Computed values

At the r²SCAN+rVV10 level, Hg2ZnTe2S (Cmc21) shows a bulk elastic modulus of 52 GPa.